When a freestanding Hf$_{0.5}$Zr$_{0.5}$O$_2$ membrane with (111) faces and 5 cation layers, derived from the polar oIII polymorph (Pca2_1) (polar axis c, Hf and Zr in alternate planes, with 1 × (O²⁻ added on the positive face and O²⁻ taken off on the negative face) per 45 Å² cell) is calculated with r2SCAN+rVV10 (remark: not checked against measurements; includes the effect of the field from its faces' net charge; it may have no barrier to the lower form; only metastable), the surface excess stress per side of the slab, parallel to the 7.14 Å cell axis (negative if compressive) is 5.44 N/m, the half the slab's total excess 2D stress perpendicular to the 7.14 Å lattice vector (tensile positive) is 2.01 N/m and the magnitude of the excess stress σ$_{xy}$ per face (x along the 7.14 Å cell edge) is 1.21 N/m.